DFT results

PBEsol predicts that Cu3Au-type PdCu₃ (biaxially strained by +2% in the (001) plane, cell otherwise fixed) has a lowest optical phonon at the zone centre (negative if imaginary) of 139.3 cm⁻¹.